Computed values

crystal & system & theory & remark & energy barrier to polarisation reversal, ΔEb [meV per formula unit] & end-point energy difference of the switching path (final minus initial) at fixed dopant arrangement [meV per formula unit] & Ps = ΔP/2 along the c axis [μC/cm²] \\
\hline
wurtzite AlN with Zn on 8.33% of the cation sites and Hf on 8.33% of the cation sites & stress-free, one quasi-random Al40Zn4Hf4N48 cell, uniform polarization reversal through the layered hexagonal structure & r²SCAN & not checked against measurements & 196.1 & 2.2 & 125.4 \\